First-principles data

According to PBE+D3(BJ), SnPtSSe3 [Pm] has a volume of 21.8 Å³ per atom.